DFT results

TiSTe (P-3m1, no. 164), under biaxial strain of -1.5% in the (0001) plane; DFT (LDA); lowest optical phonon at the zone centre (negative if imaginary): 46.07 cm⁻¹